| crystal | symmetry | system | theory | result |
|---|---|---|---|---|
| trigonal Ga₂Te | P3̄m1 | - | r2SCAN+rVV10 | density 5.36 g/cm³; energy above competing phases 127 meV/atom; cohesive energy 3.01 eV/atom; states at Fermi level 0.25 per eV per atom |
| orthorhombic Ba₂SrAl₂N₄ | Fmmm | - | DFT (r2SCAN) | energy of formation -1.0 eV/atom |
| monoclinic AlSi₃N₅ | Pm | non-spin-polarized | DFT (r2SCAN) | energy of formation -1.3 eV/atom |
| orthorhombic Rb₂AuBi | Cmcm | (100) face | r2SCAN+rVV10 | surface energy 0.2 J/m2 |